SrPtWO6 (space group P312) was studied in DFT-r2SCAN, where its lowest optical phonon at the zone centre (negative if imaginary) equals 95.35 cm⁻¹, its mean electronic relative permittivity equals 4.792, its long-wavelength refractive index (mean over directions) equals 2.189 and its birefringence (extraordinary less ordinary index) equals -0.568.

AgCdInS3 (space group Cm) was studied in PET-OMat-S (machine-learned potential), where its lowest optical phonon at the zone centre (negative if imaginary) equals 34.60 cm⁻¹.